* Co4YLaB4 (space group P4/mmm, tetragonal): r2SCAN modulus of elasticity in shear 98 GPa, Young's modulus of elasticity 241 GPa
* GaFe7Mn2Ba2O16 (space group P2, monoclinic): r²SCAN+U modulus of elasticity in shear 46 GPa, Young's modulus of elasticity 122 GPa
* Mn4NH3 (space group Pm-3m, cubic): r2SCAN modulus of elasticity in shear 75 GPa, Young's modulus of elasticity 183 GPa
* Pt2Rh3Fe3 (space group R-3m, rhombohedral): r2SCAN modulus of elasticity in shear 109 GPa, Young's modulus of elasticity 283 GPa
* L21 GaCrFe2: PBEsol modulus of elasticity in shear 109 GPa, Young's modulus of elasticity 286 GPa
* Tc3VTi6O20 (space group I4_1md, tetragonal): r²SCAN+U modulus of elasticity in shear 109 GPa, Young's modulus of elasticity 285 GPa
* MnSi (space group P2_1/c, monoclinic): r2SCAN modulus of elasticity in shear 88 GPa, Young's modulus of elasticity 228 GPa
* NbMn6Al6Si8 (space group I4mm): r2SCAN modulus of elasticity in shear 129 GPa, Young's modulus of elasticity 312 GPa
* Ti7Fe16O32 (space group P-4, tetragonal): r²SCAN+U modulus of elasticity in shear 55 GPa, Young's modulus of elasticity 147 GPa
* Co2TiSi (space group Fm-3m): r2SCAN modulus of elasticity in shear 117 GPa, Young's modulus of elasticity 298 GPa
* V3MnO6 (space group P1, triclinic): r²SCAN+U modulus of elasticity in shear 78 GPa, Young's modulus of elasticity 208 GPa
* Au3HSe2O8 (space group C2/m): r2SCAN modulus of elasticity in shear 14 GPa, Young's modulus of elasticity 35 GPa
* CrVC (space group P4/nmm, tetragonal): r2SCAN modulus of elasticity in shear 151 GPa, Young's modulus of elasticity 360 GPa
* Ca2As2O7 (space group Imma, orthorhombic): r2SCAN modulus of elasticity in shear 119 GPa, Young's modulus of elasticity 291 GPa
* FeCs3I5 (space group Cmmm, orthorhombic): r²SCAN+U+rVV10 modulus of elasticity in shear 7 GPa, Young's modulus of elasticity 18 GPa
* Co3Tc (space group P6_3/mmc, hexagonal): r2SCAN modulus of elasticity in shear 118 GPa, Young's modulus of elasticity 301 GPa
* Mg3Cu2O5 (space group C2/m, monoclinic): r²SCAN+U modulus of elasticity in shear 91 GPa, Young's modulus of elasticity 228 GPa
* Mo6SrSe6 (space group P-6, hexagonal): r²SCAN+rVV10 modulus of elasticity in shear 30 GPa, Young's modulus of elasticity 75 GPa
* BaB2O4 (space group R-3c, rhombohedral): r²SCAN+rVV10 modulus of elasticity in shear 15 GPa, Young's modulus of elasticity 40 GPa [expt.: BaB2O4 (β, R3): shear modulus = 11 GPa; BaB2O4 (phase not stated): Young's modulus = 30 GPa]
* YCuAu2 (space group Pmmn): r²SCAN+rVV10 modulus of elasticity in shear 20 GPa, Young's modulus of elasticity 56 GPa
* LaBiO4 (space group C2/c): r2SCAN modulus of elasticity in shear 53 GPa, Young's modulus of elasticity 138 GPa
* Co2O(PO4) (space group C2/c): r2SCAN modulus of elasticity in shear 77 GPa, Young's modulus of elasticity 199 GPa
* β-MnO2 (space group P42/mnm): r2SCAN modulus of elasticity in shear 118 GPa, Young's modulus of elasticity 308 GPa
* rock-salt CaO (space group Fm-3m): r2SCAN modulus of elasticity in shear 82 GPa, Young's modulus of elasticity 200 GPa [expt.: shear modulus = 80.59 GPa (B1), Young's modulus = 200 GPa (ceramic)]
* Mo5AlO9 (space group P-3, trigonal): r²SCAN+U modulus of elasticity in shear 73 GPa, Young's modulus of elasticity 195 GPa
* Co9Cu3O16 (space group Cm, monoclinic): r²SCAN+U modulus of elasticity in shear 87 GPa, Young's modulus of elasticity 230 GPa
* ScVO3 (space group R-3): r2SCAN modulus of elasticity in shear 82 GPa, Young's modulus of elasticity 216 GPa
* B2 ZnAu (space group Pm-3m, cubic): r2SCAN modulus of elasticity in shear 23 GPa, Young's modulus of elasticity 64 GPa
* GaLiBr4 (space group P2_1/c, monoclinic): r²SCAN+rVV10 modulus of elasticity in shear 9 GPa, Young's modulus of elasticity 22 GPa
* ReCN (space group P-3m1, trigonal): r2SCAN modulus of elasticity in shear 235 GPa, Young's modulus of elasticity 585 GPa
* ZnCdTe2 (space group I-42d, tetragonal): r2SCAN modulus of elasticity in shear 19 GPa, Young's modulus of elasticity 50 GPa
* thiospinel Ti2CuS4: r2SCAN modulus of elasticity in shear 41 GPa, Young's modulus of elasticity 108 GPa